{"compound": "zinc-blende Ge0.5Si0.5", "space_group": "F-43m, no. 216", "system": "Se incorporated on the Ge sublattice, modeled as ordered, q = +2 defects at 1E20/cm³, no phonon scattering by electrons or holes", "method": "HSE06 (partly with r2SCAN force constants) + T-matrix and Boltzmann transport", "remark": "the same calculation in r2SCAN missed its lab check on dopants that give free carriers; from a small supercell, whose images affect the defect strongly; the real, disordered material conducts heat much less well", "mean phonon-defect scattering rate at 0.5 THz (force-constant perturbation only) [ns⁻¹]": 0.0038, "mean phonon-defect scattering rate at 1 THz (force-constant perturbation only) [ns⁻¹]": 0.062, "mean phonon-defect scattering rate at 1.5 THz (force-constant perturbation only) [ns⁻¹]": 0.33, "mean phonon-defect scattering rate at 2 THz (force-constant perturbation only) [ns⁻¹]": 1.2, "mean phonon-defect scattering rate at 3 THz (force-constant perturbation only) [ns⁻¹]": 15, "mean phonon-defect scattering rate at 4 THz (force-constant perturbation only) [ns⁻¹]": 12}
{"compound": "rhombohedral ZnInGaO4", "space_group": "R3m, no. 160", "system": "B incorporated on the Ga sublattice, ordered structure, neutral charge state, defect concentration 1×10²⁰ cm⁻³", "method": "PBEsol (partly with r2SCAN force constants) + T-matrix and Boltzmann transport", "remark": "the same calculation in r2SCAN missed its lab check; the real, disordered material conducts heat much less well", "mean phonon-defect scattering rate at 0.5 THz (force-constant perturbation only) [ns⁻¹]": 0.022, "mean phonon-defect scattering rate at 1 THz (force-constant perturbation only) [ns⁻¹]": 0.28, "mean phonon-defect scattering rate at 1.5 THz (force-constant perturbation only) [ns⁻¹]": 1.7, "mean phonon-defect scattering rate at 2 THz (force-constant perturbation only) [ns⁻¹]": 13, "mean phonon-defect scattering rate at 3 THz (force-constant perturbation only) [ns⁻¹]": 58, "mean phonon-defect scattering rate at 4 THz (force-constant perturbation only) [ns⁻¹]": 77}
{"compound": "4H-SiC", "system": "Cd incorporated on the Si sublattice, 4H, hexagonal silicon site, -2 charge state, defect density 1e20 cm⁻³, electron-phonon scattering neglected", "method": "HSE06 (partly with r2SCAN force constants) + T-matrix and Boltzmann transport", "remark": "the same calculation in r2SCAN missed its lab check on dopants that give free carriers; the defect's scattering is probably a little low; from a small supercell, whose images affect the defect strongly", "mean phonon-defect scattering rate at 2 THz (force-constant perturbation only) [ns⁻¹]": 0.074, "mean phonon-defect scattering rate at 3 THz (force-constant perturbation only) [ns⁻¹]": 0.40, "mean phonon-defect scattering rate at 4 THz (force-constant perturbation only) [ns⁻¹]": 1.6, "mean phonon-defect scattering rate at 6 THz (force-constant perturbation only) [ns⁻¹]": 26, "mean phonon-defect scattering rate at 8 THz (force-constant perturbation only) [ns⁻¹]": 140, "mean phonon-defect scattering rate at 12 THz (force-constant perturbation only) [ns⁻¹]": 75}
{"compound": "wurtzite AlN", "space_group": "P63mc, no. 186", "system": "Cl incorporated on the N sublattice, q = +2, n_def = 1 × 10²⁰ cm⁻³, no scattering by free carriers", "method": "HSE06 (partly with r2SCAN force constants) + T-matrix and Boltzmann transport", "remark": "the same calculation in r2SCAN missed its lab check on dopants that give free carriers; the defect's scattering is probably a little low", "mean phonon-defect scattering rate at 2 THz (force-constant perturbation only) [ns⁻¹]": 0.19, "mean phonon-defect scattering rate at 3 THz (force-constant perturbation only) [ns⁻¹]": 1.2, "mean phonon-defect scattering rate at 4 THz (force-constant perturbation only) [ns⁻¹]": 6.0, "mean phonon-defect scattering rate at 6 THz (force-constant perturbation only) [ns⁻¹]": 110, "mean phonon-defect scattering rate at 8 THz (force-constant perturbation only) [ns⁻¹]": 130, "mean phonon-defect scattering rate at 12 THz (force-constant perturbation only) [ns⁻¹]": 120}
{"compound": "cubic BN", "space_group": "F-43m, no. 216", "system": "Ga incorporated on the B sublattice, neutral charge state, defect density 1×10²⁰ cm⁻³", "method": "r2SCAN + T-matrix and Boltzmann transport", "remark": "this method missed its lab check", "mean phonon-defect scattering rate at 3 THz (force-constant perturbation only) [ns⁻¹]": 0.041, "mean phonon-defect scattering rate at 4 THz (force-constant perturbation only) [ns⁻¹]": 0.14, "mean phonon-defect scattering rate at 6 THz (force-constant perturbation only) [ns⁻¹]": 0.83, "mean phonon-defect scattering rate at 8 THz (force-constant perturbation only) [ns⁻¹]": 3.6, "mean phonon-defect scattering rate at 12 THz (force-constant perturbation only) [ns⁻¹]": 47, "mean phonon-defect scattering rate at 16 THz (force-constant perturbation only) [ns⁻¹]": 100}
{"compound": "zinc-blende InP", "space_group": "F-43m", "system": "Au on In's site, neutral, 2 unpaired electrons, 1e20 defects/cm³", "method": "r2SCAN + T-matrix and Boltzmann transport", "remark": "this method missed its lab check; leaves out scattering by the defect's spin or reorientation; sensitive to a small gap between the defect's levels", "mean phonon-defect scattering rate at 0.5 THz (force-constant perturbation only) [ns⁻¹]": 4.1, "mean phonon-defect scattering rate at 1 THz (force-constant perturbation only) [ns⁻¹]": 360, "mean phonon-defect scattering rate at 1.5 THz (force-constant perturbation only) [ns⁻¹]": 63, "mean phonon-defect scattering rate at 2 THz (force-constant perturbation only) [ns⁻¹]": 57, "mean phonon-defect scattering rate at 3 THz (force-constant perturbation only) [ns⁻¹]": 33}
{"compound": "β-Ga2O3", "space_group": "C2/m", "system": "Mg on Ga's site, octahedral Ga site, charge -1, no free-carrier scattering, 1e20 defects/cm³", "method": "PBEsol (partly with r2SCAN force constants) + T-matrix and Boltzmann transport", "remark": "the same calculation in r2SCAN missed its lab check on dopants that give free carriers; the defect's scattering is probably a little low; the longest shear waves are probably too slow", "mean phonon-defect scattering rate at 1 THz (force-constant perturbation only) [ns⁻¹]": 0.034}
{"compound": "wurtzite GaN", "space_group": "P63mc", "system": "interstitial B, charge +3, no free-carrier scattering, 1e20 defects/cm³", "method": "r2SCAN + T-matrix and Boltzmann transport", "remark": "this method missed its lab check on dopants that give free carriers; the defect's scattering is probably a little low", "mean phonon-defect scattering rate at 1 THz (force-constant perturbation only) [ns⁻¹]": 0.45, "mean phonon-defect scattering rate at 1.5 THz (force-constant perturbation only) [ns⁻¹]": 4.1, "mean phonon-defect scattering rate at 2 THz (force-constant perturbation only) [ns⁻¹]": 50, "mean phonon-defect scattering rate at 3 THz (force-constant perturbation only) [ns⁻¹]": 110, "mean phonon-defect scattering rate at 4 THz (force-constant perturbation only) [ns⁻¹]": 97, "mean phonon-defect scattering rate at 6 THz (force-constant perturbation only) [ns⁻¹]": 120}
{"compound": "diamond cubic Si", "space_group": "Fd-3m, no. 227", "system": "F at a substitutional site, 1×10²⁰ cm⁻³ defects in the +1 charge state, F displaced from the lattice site on relaxation, without phonon–carrier scattering", "method": "r2SCAN + T-matrix and Boltzmann transport", "remark": "this method missed its lab check on dopants that give free carriers; rough, as an atom is too loosely held to be harmonic", "mean phonon-defect scattering rate at 1 THz (force-constant perturbation only) [ns⁻¹]": 5.5, "mean phonon-defect scattering rate at 1.5 THz (force-constant perturbation only) [ns⁻¹]": 470, "mean phonon-defect scattering rate at 2 THz (force-constant perturbation only) [ns⁻¹]": 29, "mean phonon-defect scattering rate at 3 THz (force-constant perturbation only) [ns⁻¹]": 220, "mean phonon-defect scattering rate at 4 THz (force-constant perturbation only) [ns⁻¹]": 140, "mean phonon-defect scattering rate at 6 THz (force-constant perturbation only) [ns⁻¹]": 170}
{"compound": "MgO", "space_group": "Fm-3m", "system": "Zr on Mg's site, charge +2, no free-carrier scattering, 1e20 defects/cm³", "method": "PBEsol (partly with r2SCAN force constants) + T-matrix and Boltzmann transport", "remark": "the same calculation in r2SCAN missed its lab check on dopants that give free carriers; the defect's scattering is probably a little low", "mean phonon-defect scattering rate at 2 THz (force-constant perturbation only) [ns⁻¹]": 0.086, "mean phonon-defect scattering rate at 3 THz (force-constant perturbation only) [ns⁻¹]": 0.61, "mean phonon-defect scattering rate at 4 THz (force-constant perturbation only) [ns⁻¹]": 2.0, "mean phonon-defect scattering rate at 6 THz (force-constant perturbation only) [ns⁻¹]": 13, "mean phonon-defect scattering rate at 8 THz (force-constant perturbation only) [ns⁻¹]": 98, "mean phonon-defect scattering rate at 12 THz (force-constant perturbation only) [ns⁻¹]": 200}
{"compound": "wurtzite InN", "space_group": "P63mc, no. 186", "system": "F incorporated on the N sublattice, q = +2, n_def = 1 × 10²⁰ cm⁻³, no scattering by free carriers", "method": "r2SCAN + T-matrix and Boltzmann transport", "remark": "this method missed its lab check on dopants that give free carriers; the defect's scattering is probably a little low", "mean phonon-defect scattering rate at 0.5 THz (force-constant perturbation only) [ns⁻¹]": 0.015, "mean phonon-defect scattering rate at 1 THz (force-constant perturbation only) [ns⁻¹]": 0.31, "mean phonon-defect scattering rate at 1.5 THz (force-constant perturbation only) [ns⁻¹]": 2.5, "mean phonon-defect scattering rate at 2 THz (force-constant perturbation only) [ns⁻¹]": 23, "mean phonon-defect scattering rate at 3 THz (force-constant perturbation only) [ns⁻¹]": 56, "mean phonon-defect scattering rate at 4 THz (force-constant perturbation only) [ns⁻¹]": 43}
{"compound": "diamond (C)", "system": "Ir at a substitutional site, q = +1, n_def = 1 × 10²⁰ cm⁻³, no scattering by free carriers", "method": "r2SCAN + T-matrix and Boltzmann transport", "remark": "this method missed its lab check on dopants that give free carriers", "mean phonon-defect scattering rate at 4 THz (force-constant perturbation only) [ns⁻¹]": 0.11, "mean phonon-defect scattering rate at 6 THz (force-constant perturbation only) [ns⁻¹]": 0.58, "mean phonon-defect scattering rate at 8 THz (force-constant perturbation only) [ns⁻¹]": 2.0, "mean phonon-defect scattering rate at 12 THz (force-constant perturbation only) [ns⁻¹]": 18, "mean phonon-defect scattering rate at 16 THz (force-constant perturbation only) [ns⁻¹]": 170, "mean phonon-defect scattering rate at 24 THz (force-constant perturbation only) [ns⁻¹]": 93}